{"compound": "GaTaSe₂", "space_group": "P6̄m2, hexagonal", "method": "DFT (r2SCAN)", "mean atoms-in-molecules (AIM) basin volume for Ga [Å3]": 26.9, "mean atoms-in-molecules (AIM) basin volume for Ta [Å3]": 14.0, "mean atoms-in-molecules (AIM) basin volume for Se [Å3]": 25.1}
{"compound": "Zr₄BiSbP₂", "space_group": "P6̄m2, hexagonal", "method": "DFT (r2SCAN)", "rigidity modulus [GPa]": 69.8, "elastic modulus [GPa]": 175, "Poisson's ratio": 0.25, "mass per unit volume [g cm⁻³]": 7.26, "K [GPa]": 116, "universal anisotropy index A^U": 0.64}